formula; space group; theory; remark; energy of mixing from MgCd2ZnTe4 and MgCd2ZnS4 in the I-4 structure [meV/atom]
MgCd2ZnTe2S2; P1; DFT (LDA); doubtful: it includes the strain energy of another functional's geometry; 24.60